Rb$_2$NiSb$_2$, (100) film, ≈7-Å-thick layer with the outermost Sb substituted by P, indices in the ordered crystal's lattice basis by DFT-PBEsol => average nearest-neighbor distance 2.718 Å, thickness between the outermost atoms 5.479 Å, distance from a substituted site to the nearest host atom in the film 2.179 Å